Calculated properties

When AgPt6Cr (P4/mmm) is calculated with r2SCAN, the maximum integrated spin magnetization within an atomic sphere is 2.92 Bohr magnetons.
When Ga2Ti2Sc (P4/mbm) is calculated with r2SCAN, the maximum integrated spin magnetization within an atomic sphere is 1.00 Bohr magnetons and the min E(other magnetic orders) − min E(altermagnetic orders) is -30 meV per magnetic atom.
When FeGdCsO3 (P21/m) is calculated with r²SCAN+U, the maximum integrated spin magnetization within an atomic sphere is 6.85 Bohr magnetons and the min E(other magnetic orders) − min E(altermagnetic orders) is -12 meV per magnetic atom.
When CeNiGa6 (P4/mmm) is calculated with r2SCAN, the maximum integrated spin magnetization within an atomic sphere is 0.98 Bohr magnetons.
We ran r²SCAN+U on Fe2SrF6 (C2/m) and found that its maximum integrated spin magnetization within an atomic sphere is 3.42 Bohr magnetons.
When RhFeAs6 (C2/m) is calculated with r2SCAN, the maximum integrated spin magnetization within an atomic sphere is 1.20 Bohr magnetons and the min E(other magnetic orders) − min E(altermagnetic orders) is -2.6 meV per magnetic atom.
When PuCe2Na3S6 (C2/m) is calculated with r2SCAN, the maximum integrated spin magnetization within an atomic sphere is 4.74 Bohr magnetons.
When In5Co2Zr4 (P2/m) is calculated with r2SCAN, the maximum integrated spin magnetization within an atomic sphere is 1.07 Bohr magnetons.